BaSrZr₂O₆ (Pmn2₁, #31) by DFT (PBE) => mass density 5.706 g cm⁻³, ⟨d_NN⟩ 2.218 Å, lattice constant a 8.344 Å, b lattice parameter 5.928 Å, lattice constant c 5.923 Å, average nearest-neighbor distance around Sr (CN = 8) 2.789 Å